Simulation summary

crystal & case & method & remark & result \\
\hline
amorphous indium zinc oxide with an atomic In:Zn ratio of 1:2 & Zn atom (bonded to 4 O; 3.44 Å from the defect) at an O vacancy holding two H (charge +2; as one H on metal and a hydroxyl; the missing O was bonded to 2 In and 2 Zn; nearest metals Zn at 1.9 Å, In at 2.0 Å, In at 2.3 Å, Zn at 3.0 Å and Zn at 3.5 Å) & r2SCAN & such values missed their lab check; a learned potential made the glass; the sign means little, as η is near 1 & electric quadrupole interaction constant C_Q(⁶⁷Zn) -7.1 MHz; electric-field-gradient (EFG) asymmetry η 0.94 \\
SiH4/Si0.5Ge0.5(100)-p(2×2), bare surface, buckled dimers & 0.82 intact molecules per nm² & RPBE-D3//r²SCAN+rVV10 & the same calculation in r2SCAN+rVV10 missed its lab check; one random arrangement of the alloy & adsorption energy (negative if bound) -0.24 eV \\
neutral In atom interacting with a second neutral In atom in vacuum & spin treatment: unrestricted, state: lowest found & scalar-relativistic ωB97M-V & unlike r2SCAN's & number of unpaired electrons (nα − nβ) at r = 0.5 Å 2 \\
bare RuAl(110) & Si atom (bonded to 3 C and Cl) of intact adsorbed SiMe3Cl, coverage 1.00 per nm² & RPBE ΔSCF on r²SCAN+rVV10 geometries & not checked against measurements; at best metastable, as a reacted form is lower; the hole is probably overscreened in this small cell & chemical shift of the silicon 2p3/2 binding energy relative to Si with 3 C and one Cl as neighbours in chlorotrimethylsilane vapour, with the surface's pre-adsorption work function added -0.85 eV \\